wurtzite-type GaN with zinc substituted on 8.33% and silicon on 8.33% of the cation sites ((0001) film, 0% epitaxial strain, one Ga40Zn4Si4N48 SQS supercell) was studied in r2SCAN+rVV10, where its half the trace of the in-plane stress tensor (tensile positive) equals -0.1 GPa.